| Formula | Symmetry | Functional | Remark | E_mix (ref. RaIrPtO6 and RaIrPtSe6, both P312) [meV per atom] |
|---|---|---|---|---|
| monoclinic RaIrPtSe2O4 | C2 | mBEEF | doubtful: it includes the strain energy of another functional's geometry | 137.0 |
| monoclinic RaIrPtSe4O2 | C2 | r2SCAN meta-GGA | doubtful: the cell and its end members may not have kept one structure | 12.28 |